compound, symmetry, system, theory, result
Ta2Pt intermetallic, I4/mmm, -, revTPSS, density of states within about 0.2 eV of the Fermi energy 0.952 states/eV per atom; ⟨vF⟩ 3.927 10⁵ m/s
BiK2SbO4, C2, -, MACE-MPA-0+D3(BJ) (machine-learned potential), heat of formation -1.7 eV atom⁻¹
C6H14P4O4Te2, P-1, -1.2% biaxial strain in the (001) plane, rVV10, volume per atom 13 Å3/atom
gamma-Nb4N3, I4/mmm, +6.75% shear strain between [001] and [100], CHGNet 0.3.0 (machine-learned potential), strain energy Es 4.437 meV per atom; σ_shear 1.909 GPa
NpAsSe, P4/nmm, -, DFT-PBEsol, volume per atom 21 Å3/atom
C2H4N2O2, P21/c, -, GW (G₀W₀@HSE06), calculated VBM–CBM gap 6.7 eV
Al2GaN2As, P3m1, -0.75% isotropic strain within the (10-10) plane, DFT-PBEsol, density of states within about 0.4 eV of the Fermi energy 0.149 states/eV per atom; strain energy Es 1.325 meV per atom; mean in-plane stress σ∥ (positive = tensile) -1.954 GPa
vacancy-ordered double perovskite rubidium chloroplatinate, Fm-3m, +1% isotropic strain within the (001) plane, DD-RSH-CAM, calculated direct band gap 4.984 eV
MgTi3N (magnesium titanium nitride), Pm-3m, -, DFT (r2SCAN), density of states within about 0.2 eV of the Fermi energy 0.628 states/eV per atom; polycrystalline shear modulus in the Voigt-Reuss-Hill approximation 82.72 GPa; polycrystalline Young's modulus (Hill) 209.4 GPa; elastic tensor component C11 251.3 GPa; elastic tensor component C12 97.74 GPa; elastic tensor component C44 86.93 GPa
C4H8N2O2Se, P-1, -, PET-OMat-S+D3(BJ) (machine-learned potential), volume per atom 10 Å3/atom
ordered Cd0.25Hg0.75S, Fmm2, -, hybrid DFT (HSE06), volume per atom 26 Å3/atom
YNiCu intermetallic, Pmma, "ε_biax = +2% in the (100) plane, all other strains zero", hybrid DFT (HSE06), density of states within about 0.2 eV of the Fermi energy 0.465 states/eV per atom; strain energy Es 7.785 meV per atom; mean in-plane stress σ∥ (positive = tensile) 3.308 GPa